Calculated properties

fluorine-terminated (101) surface of α-cristobalite SiO₂ with 4.9 F atoms/nm², C atom (bonded to 3 H and N; C-N 1.45 Å; one of 3 alike) of intact adsorbed Hf(NEtMe)4, areal coverage of 0.61 per square nanometer by HSE06 ΔSCF on r²SCAN+rVV10 geometries (remark: its lab check passed, but had no case like this) → E_B(C 1s) (adsorbate-free surface E_vac = 0, calibrated to one experimental line) 291.21 eV
(0001) surface of ruthenium with every fcc hollow occupied by one hydrogen atom, C atom (in a molecule with no bond to the surface; bonded to 3 H and In; one of 3 alike) of intact adsorbed InMe3, areal coverage of 0.99 per square nanometer by RPBE ΔSCF on r²SCAN+rVV10 geometries (remark: its lab check passed, but had no case like this) → C 1s binding energy (referenced to the Fermi level, calibrated to one measured line) 282.74 eV
Si₃N₄(10-10) (β phase, NH₂: 4.5 nm⁻², NH: 4.5 nm⁻²), C atom (bonded to 3 H and Al; C-Al 1.98 Å) of intact adsorbed AlMe2Cl, areal coverage of 0.76 per square nanometer by r²SCAN ΔSCF on r²SCAN+rVV10 geometries (remark: its lab check passed, but had no case like this) → E_B(C 1s) (adsorbate-free surface E_vac = 0, calibrated to one experimental line) 287.77 eV
bare bixbyite In2O3(111), C atom (bonded to 2 H, C and S) of intact adsorbed EtSH, coverage 0.56 per nm² by PBEsol ΔSCF on r²SCAN+rVV10 geometries (remark: its lab check passed, but had no case like this; at best metastable, as a reacted form is lower) → E_B(C 1s) (adsorbate-free surface E_vac = 0, calibrated to one experimental line) 291.19 eV
clean Mo(110) surface, C atom (in C2H6FSi; bonded to 3 H and Si) of reacted SiMe3F (split into C2H6FSi (on Mo) and CH3 (on Mo)), areal coverage of 0.89 per square nanometer by PBEsol ΔSCF on r²SCAN+rVV10 geometries (remark: its lab check passed, but had no case like this; other products may be lower) → C 1s binding energy (referenced to the Fermi level, calibrated to one measured line) 284.34 eV
Mo(110)/amorphous SiO₂/Mo(110) with an excess of 1.8 O atoms nm⁻², added C atom (bonded to 1 Si at 1.84 Å and 3 Mo at 2.09 to 2.20 Å; 1.4 Å outside the electrode's outer plane) at C on O's site (1.4 Å outside the electrode's outer plane) in a stack by PBEsol ΔSCF on r²SCAN geometries (remark: atoms' shifts narrowly missed their lab check; one small model of the interface; the stack has a lower, rebuilt form; the oxide's binding energies are probably too high) → C 1s BE (vs. E_F, calibrated to one measured line) 282.68 eV
α-Al₂O₃ (0001) (hydroxylated, bridging OH: 15.3 nm⁻²), C atom (in a molecule with no bond to the surface; bonded to 3 H and N; one of 6 alike) of intact adsorbed SiH(NMe2)3, areal coverage of 0.73 per square nanometer by r²SCAN ΔSCF on r²SCAN+rVV10 geometries (remark: its lab check passed, but had no case like this) → E_B(C 1s) (adsorbate-free surface E_vac = 0, calibrated to one experimental line) 289.74 eV
clean NiAl(110), C atom (in a molecule with no bond to the surface; bonded to 3 H and N; C-N 1.45 Å; one of 2 alike) of intact adsorbed Ta(NMe2)5, areal coverage of 1.08 per square nanometer by r²SCAN ΔSCF on r²SCAN+rVV10 geometries (remark: its lab check passed, but had no case like this; the hole is probably overscreened in this small cell; a charge-transfer final state, so the main line may lie higher) → C 1s binding energy (referenced to the Fermi level, calibrated to one measured line) 286.55 eV
bare monoclinic ZrO2(-111), C atom (bonded to 2 H, C and Ga, and to Zr of the surface) of intact adsorbed GaEt3, coverage 0.75 per nm² by HSE06 ΔSCF on r²SCAN+rVV10 geometries (remark: its lab check passed, but had no case like this) → E_B(C 1s) (adsorbate-free surface E_vac = 0, calibrated to one experimental line) 288.63 eV
hydroxylated wurtzite ZnO(0001) (5.6 bridging OH/nm²), C atom (in C2H6Al; bonded to 3 H and Al; C-Al 1.96 Å) of reacted AlMe3 (split into C2H6Al (on O) and CH3 (on Zn)), areal coverage of 0.92 per square nanometer by PBEsol ΔSCF on r²SCAN+rVV10 geometries (remark: its lab check passed, but had no case like this; the slab has an unscreened polarization field; the slab's own field lowers the top's lines by roughly 0.2 eV against the substrate's; other products may be lower) → E_B(C 1s) (adsorbate-free surface E_vac = 0, calibrated to one experimental line) 286.58 eV
clean Cu(111) surface, C atom (bonded to O and Co; one of 2 alike) of intact adsorbed dicobalt hexacarbonyl tert-butylacetylene, areal coverage of 0.67 per square nanometer by r²SCAN ΔSCF on r²SCAN+rVV10 geometries (remark: its lab check passed, but had no case like this; partly dissociated, with a bond stretched by over 18%) → C 1s binding energy (referenced to the Fermi level, calibrated to one measured line) 286.14 eV
TiO₂(001) (anatase, hydroxylated, terminal OH at 4.7 nm⁻²), C atom (in C7H20NSi, which has no bond to the surface; bonded to 3 H and Si; C-Si 1.87 Å) of reacted SiMe3(NEt2) (turned into C7H20NSi (with H from the slab, with no bond to the surface)), areal coverage of 0.78 per square nanometer by PBEsol ΔSCF on r²SCAN+rVV10 geometries (remark: its lab check passed, but had no case like this; the real surface's full reconstruction is left out; other products may be lower) → E_B(C 1s) (adsorbate-free surface E_vac = 0, calibrated to one experimental line) 290.94 eV